r²SCAN+SOC run on LuPtP (#187) finished: density of states within about 0.2 eV of the Fermi level = 0.333 states/eV per atom, mean Fermi velocity = 6.281 10⁵ m/s
LDA run on InGa2N2As (#44), +1.5% biaxial strain in the (001) plane, other dimensions held finished: density of states within about 0.2 eV of the Fermi level = 0.159 states/eV per atom, energy relative to the unstrained cell = 5.830 meV/atom, mean in-plane stress, positive in tension = 3.820 GPa
LDA (VWN) run on RhCuAl6 (#225) (remark: doubtful) finished: density of states within about 0.2 eV of the Fermi level = 0.383 states/eV per atom
TPSS run on AuAg2In (Pmmm) finished: density of states within about 0.2 eV of the Fermi level = 0.283 states/eV per atom, mean Fermi velocity = 12.25 10⁵ m/s
MS-B86bl run on Ta2NbW5 (Pmm2) finished: density of states within about 0.2 eV of the Fermi level = 0.791 states/eV per atom
r²SCAN run on Zr2TiAu (#131) finished: density of states within about 0.2 eV of the Fermi level = 0.971 states/eV per atom
LDA run on Au2AgIn (#12) finished: density of states within about 0.2 eV of the Fermi level = 0.314 states/eV per atom, mean Fermi velocity = 11.20 10⁵ m/s
SCAN run on Ta2WMoN4 (#156) finished: density of states within about 0.2 eV of the Fermi level = 0.305 states/eV per atom
v2-sregTM run on cubic perovskite BaMoO3 (#221) finished: density of states within about 0.2 eV of the Fermi level = 0.389 states/eV per atom
LDA run on hexagonal InFeO3 (#194), at 9 GPa (remark: not the ground state) finished: density of states within about 0.2 eV of the Fermi level = 0.667 states/eV per atom, spin polarisation near the Fermi level = -80.14 %, largest spin moment on one atom = 2.355 μB
HSE run on TaZrVN3 (#174) finished: density of states within about 0.2 eV of the Fermi level = 0.235 states/eV per atom
HSE run on PdIn3Zn4 (#123) finished: density of states within about 0.2 eV of the Fermi level = 0.246 states/eV per atom
mBEEF run on ZrPdNiSn (#216) finished: density of states within about 0.2 eV of the Fermi level = 0.481 states/eV per atom, mean Fermi velocity = 4.595 10⁵ m/s
vdW-DF-cx run on PtZnSi (#216) finished: density of states within about 0.2 eV of the Fermi level = 0.384 states/eV per atom, mean Fermi velocity = 10.22 10⁵ m/s
AM05 run on Ag2Ni2AsP (#99), on the lattice of Rh2Ni2AsP finished: density of states within about 0.2 eV of the Fermi level = 0.623 states/eV per atom
MS1 run on TaNbSi (Fmmm) finished: density of states within about 0.2 eV of the Fermi level = 0.581 states/eV per atom
HISS run on RhSn2 (#225), +2% biaxial strain in the (001) plane, other dimensions held finished: density of states within about 0.2 eV of the Fermi level = 0.304 states/eV per atom, mean Fermi velocity = 10.23 10⁵ m/s, energy relative to the unstrained cell = 14.01 meV/atom, mean in-plane stress, positive in tension = 5.014 GPa
r²SCAN run on TiPdNiAl (#216) finished: density of states within about 0.2 eV of the Fermi level = 0.813 states/eV per atom, mean Fermi velocity = 3.128 10⁵ m/s, Drude plasma energy (mean over directions) = 4.208 eV, resistivity times mean free path, ρλ (mean over directions) = 9.794 10⁻¹⁶ Ω m²
GGA-PBEsol run on VFePtPd (I-4m2) (remark: doubtful) finished: density of states within about 0.2 eV of the Fermi level = 0.911 states/eV per atom, mean Fermi velocity = 2.732 10⁵ m/s, spin polarisation near the Fermi level = -60.38 %, shear modulus (Hill average) = 95.62 GPa, Young's modulus (Hill average) = 250.1 GPa, elastic constant C11 = 283.4 GPa
GGA-PBEsol run on VCrNi8 (P4/m), +2.4% biaxial strain in the (001) plane, other dimensions held finished: density of states within about 0.2 eV of the Fermi level = 1.385 states/eV per atom, energy relative to the unstrained cell = 18.85 meV/atom, mean in-plane stress, positive in tension = 11.14 GPa
GGA-PBEsol run on TiMoSi2C4 (#156), at 8 GPa finished: density of states within about 0.2 eV of the Fermi level = 0.271 states/eV per atom
r²SCAN run on VTiSiC3 (#156), +1.2% shear strain between [11-20] and [1-100] finished: density of states within about 0.2 eV of the Fermi level = 0.398 states/eV per atom, energy relative to the unstrained cell = 0.574 meV/atom, shear stress = 1.331 GPa
r²SCAN+D3(BJ) run on TiNbZn2 (P4/mmm) finished: density of states within about 0.2 eV of the Fermi level = 0.602 states/eV per atom, mean Fermi velocity = 4.344 10⁵ m/s
HSE run on NbW (#227), -3% uniaxial strain along [001] finished: density of states within about 0.2 eV of the Fermi level = 0.558 states/eV per atom, mean Fermi velocity = 8.213 10⁵ m/s, energy relative to the unstrained cell = 16.44 meV/atom, uniaxial stress, positive in tension = -10.39 GPa